DFT results

[DFT-LDA] MnRe3Ga4Si4 (I4mm) (remark: doubtful: it includes the strain energy of another functional's geometry): energy of mixing ΔE_mix (reference states: ReGaSi and MnGaSi, both in space group P4/nmm) = 18.54 meV atom⁻¹